Simulation summary

With DD-PBE0 on HSE06 geometries, we obtain for substitutional arsenic on the oxygen site (AsO) in beta-Ga₂O₃ (charge +2, spin 1/2, on the O site with 3 Ga at a mean 1.91 Å, about C1 symmetry, nucleus: Ga with 4 O at 1.82 to 1.89 Å, 3.06 Å from the atom with the most spin) (remark: this charge is never the stable one; the isotropic part lacks core polarization) an isotropic hyperfine parameter a(⁶⁹Ga) of -23.1 MHz and an anisotropic part (A∥ − a_iso)/2 of the ⁶⁹Ga hyperfine interaction of 0.74 MHz.
With r2SCAN on HSE06 geometries, we obtain for the nickel interstitial (Niᵢ) in alpha-GaN (charge +1, spin 1/2, about Cs symmetry, nucleus: Ga with 4 N at 1.93 to 1.95 Å, 3.84 Å from the atom with the most spin) (remark: the isotropic part lacks core polarization; in a test radical the isotropic part was over 25% off the all-electron value) an isotropic hyperfine parameter a(⁶⁹Ga) of -17.2 MHz and an anisotropic part (A∥ − a_iso)/2 of the ⁶⁹Ga hyperfine interaction of -0.68 MHz.
Calculations on a zinc-on-indium antisite defect (ZnIn) in GaInO₄Zn (space group P2/m, #10) (Ga and Zn ordered in rows, charge +1, spin 1, on the In site with 6 O at a mean 2.19 Å, about Cs symmetry, nucleus: Ga with 5 O at 1.87 to 2.16 Å, 3.92 Å from the atom with the most spin) with HSE06 (remark: the isotropic part lacks core polarization) yield an isotropic hyperfine parameter a(⁶⁹Ga) of -10.8 MHz and an anisotropic part (A∥ − a_iso)/2 of the ⁶⁹Ga hyperfine interaction of -0.21 MHz.